ZnTe [F-43m], P on Te's site, charge -1, Td symmetry; RPBE at r2SCAN's lattice; mean bond length d_P–Zn from the defect P to its 4 nearest Zn atoms (64-atom host supercell, 1×1×1 k-mesh) 2.329 angstrom